## ordered LiI$_{0.75}$Cl$_{0.25}$ [Pm-3m, #221]
PBE+D3 results
remark: doubtful: it includes the strain energy of another functional's geometry
formation energy: -1.6 eV per atom

## Ag$_2$PbO$_2$ [C2/c, #15], -3% axial strain along [100] at fixed cross-section
PBE results
energy relative to the unstrained cell: 4.442 meV/atom
uniaxial stress, positive in tension: -2.320 GPa

## CuIn4GaS8 [F-43m]
LDA results
formation energy: -0.7 eV per atom

## Li6InAuS4 [R-3]
PBEsol results
density: 3.701 g/cm³
mean distance to the nearest neighbour: 2.377 Å
lattice constant a: 6.508 Å
lattice constant c: 17.67 Å
mean distance from the Li site to its 8 nearest neighbours: 2.790 Å

## ordered NbAs$_{0.25}$P$_{0.75}$ [C2, #5], +0.8% (001) biaxial strain
revTPSS results
density of states within about 0.2 eV of the Fermi level: 0.132 states/eV per atom

## W$_5$Mo$_2$ [Fmmm, #69]
r²SCAN results
lattice constant a: 3.161 Å
lattice constant b: 4.479 Å
lattice constant c: 31.32 Å
density: 16.65 g/cm³
mean distance to the nearest neighbour: 2.736 Å
shortest distance from W to its first shell of neighbours: 2.734 Å

## Mn$_2$OS [P-4m2, #115]
PBEsol results
remark: doubtful
electron effective mass: 1.20 electron masses

## SnO$_2$ [P4$_2$/nmc, #137], constrained to the ZrO$_2$ lattice
PBE results
bulk modulus: 182 GPa
expt.: unstrained SnO2 (P42/mnm): bulk modulus = 205 GPa

## HgZn4S5 [R3m]
PBEsol results
volume: 20 Å³ per atom

## K$_5$AgS$_3$ [P-62m, #189]
PBE results
calculated smallest direct gap: 1.254 eV

## BaSn3O4 [Cm], on the lattice of PbSn3O4
HSE03 results
calculated smallest direct gap: 1.286 eV

## wurtzite Si$_{0.5}$Ge$_{0.5}$, uniaxially strained by -1.2% along [11-20]
PBE0 results
calculated band gap: 1.5 eV
expt.: Si0.5Ge0.5 (alloy, amorphous): optical gap = 1.43 eV (film, hydrogenated a-Si,Ge:H, about 50 at.% Ge, magnetron sputtered, Tauc plot)